Simulation summary

S (P3221), -0.75% uniaxial strain along [0001] / PET-OMat-S+D3(BJ) (machine-learned potential) (remark: doubtful: it relaxed to a cell whose proportions differ from the given one's by over 8%) / energy difference ΔE with respect to the unstrained lattice 0.492 meV/atom / stress along the uniaxial loading direction (positive for tension) -0.905 GPa
Pt2InF8 (C2/m), +2% equibiaxial strain in (010) / PET-OMat-S (machine-learned potential) / energy difference ΔE with respect to the unstrained lattice 3.459 meV/atom / average in-plane stress (σxx + σyy)/2 (tensile > 0) 1.632 GPa
BaMg2O3 (Immm), biaxially strained by -2.25% in the (010) plane, cell otherwise fixed / PBEsol / energy difference ΔE with respect to the unstrained lattice 11.77 meV/atom / average in-plane stress (σxx + σyy)/2 (tensile > 0) -6.630 GPa
ZnBiI (Cmcm), uniaxial [001] strain of +1.6% / rVV10 / energy difference ΔE with respect to the unstrained lattice 0.861 meV/atom / stress along the uniaxial loading direction (positive for tension) 0.466 GPa